{"formula": "CdAlSbSe", "sg": "Pmn2₁", "xc": "the Wannier-Mott model (on r2SCAN's masses and permittivity)", "remark": "by the Wannier-Mott model", "calculated binding energy of the exciton that the optical gap counts [eV]": 0.02}
{"formula": "MgGa2GeN4", "sg": "Pmn21", "xc": "the Wannier-Mott model (on r2SCAN's masses and permittivity)", "remark": "by the Wannier-Mott model", "calculated binding energy of the exciton that the optical gap counts [eV]": 0.08}
{"formula": "LiGe₂N₃", "sg": "Cmc2₁", "xc": "the Wannier-Mott model (on r2SCAN's masses and permittivity)", "remark": "by the Wannier-Mott model", "calculated binding energy of the exciton that the optical gap counts [eV]": 0.13}
{"formula": "Mg₂ZnS₃", "sg": "Cmc2₁", "xc": "the Wannier-Mott model (on r2SCAN's masses and permittivity)", "remark": "by the Wannier-Mott model", "calculated binding energy of the exciton that the optical gap counts [eV]": 0.14}
{"formula": "GaS", "sg": "R-3m", "xc": "the Wannier-Mott model (on r2SCAN's masses and permittivity)", "remark": "by the Wannier-Mott model", "calculated binding energy of the exciton that the optical gap counts [eV]": 0.06}
{"formula": "SnB4S7", "sg": "Pmn21", "xc": "the Wannier-Mott model (on r2SCAN's masses and permittivity)", "remark": "by the Wannier-Mott model", "calculated binding energy of the exciton that the optical gap counts [eV]": 0.12}
{"formula": "CuPt-ordered In₀.₅Ga₀.₅P", "xc": "the Wannier-Mott model (on r2SCAN's masses and permittivity)", "remark": "by the Wannier-Mott model", "calculated binding energy of the exciton that the optical gap counts [eV]": 0.01}
{"formula": "KGaTe2", "sg": "I-42d", "xc": "the Wannier-Mott model (on r2SCAN's masses and permittivity)", "remark": "by the Wannier-Mott model", "calculated binding energy of the exciton that the optical gap counts [eV]": 0.07}